Calculated properties

MoBr4/Mo(321); detailed balance with unit sticking on rev-vdW-DF2 (remark: this method missed its lab check on binding energies); log10 of the rate constant for desorption in s⁻¹ at 200 °C -51.2; log10 of the rate constant for desorption in s⁻¹ at 300 °C -39.2; log10 of the rate constant for desorption in s⁻¹ at 400 °C -30.8